1. orthorhombic Sr<sub>2</sub>VN<sub>3</sub> (space group Cmcm): r²SCAN shifted to the HSE06 gap refractive index n<sub>a</sub> at 589 nm 2.77, refractive index for 589 nm light polarised parallel to the b-axis 2.79, RI at 589 nm (along c) 3.13
2. RhCo2RbCl8 (space group R-3): r²SCAN+U+rVV10 shifted to the HSE06 gap ordinary-ray index of refraction at a wavelength of 589 nm 2.06, RI at 589 nm (along c) 2.07
3. orthorhombic Cs<sub>2</sub>MnTiS<sub>4</sub> (space group Fddd): r²SCAN+rVV10 shifted to the HSE06 gap refractive index n<sub>a</sub> at 589 nm 2.30, refractive index for 589 nm light polarised parallel to the b-axis 2.08, RI at 589 nm (along c) 2.05
4. monoclinic Fr<sub>4</sub>KP<sub>4</sub> (space group Cm): r²SCAN+rVV10 shifted to the HSE06 gap n at 589 nm along the indicatrix axis 16° from the crystallographic c axis 2.44, refractive index at 589 nm in a direction 14° from the b axis 2.45, index of refraction at 589 nm approximately perpendicular to the bc-plane 2.86
5. triclinic C<sub>16</sub>H<sub>32</sub>N<sub>8</sub>O<sub>4</sub>PtS<sub>4</sub> (space group P-1): r²SCAN+rVV10 shifted to the HSE06 gap refractive index n at 31° from [100] (λ = 589 nm) 1.73, refractive index at 589 nm in a direction 28° from the b axis 1.90, n at 589 nm along the indicatrix axis 63° from the crystallographic c axis 1.94
6. C4H14Li2O12P4 (space group C2/c): r²SCAN+rVV10 shifted to the HSE06 gap refractive index for 589 nm light polarised parallel to the b-axis 1.56, refractive index at 589 nm normal to the ab plane 1.57, refractive index n<sub>a</sub> at 589 nm 1.61
7. GdAt2Cl (space group C2/m): r²SCAN+rVV10 shifted to the HSE06 gap n at 589 nm along the indicatrix axis 48° from the crystallographic c axis 2.02, refractive index for 589 nm light polarised parallel to the b-axis 2.04, refractive index n at 30° from [100] (λ = 589 nm) 2.15
8. C14H13AgN2O10 (space group #2): r²SCAN+rVV10 shifted to the HSE06 gap refractive index n at 29° from [100] (λ = 589 nm) 1.64, refractive index at 589 nm in a direction 20° from the b axis 1.78, n at 589 nm along the indicatrix axis 18° from the crystallographic c axis 1.93